Crystal  Symmetry  Case  Theory  Result
Sn2SSe  Pmc21  -  r2SCAN+rVV10  compression modulus 32 GPa
Ga5As4Sb  Cm  +3% uniaxial strain along [010], other dimensions held  DFT-PBEsol  σ (uniaxial, tension positive) 3.395 GPa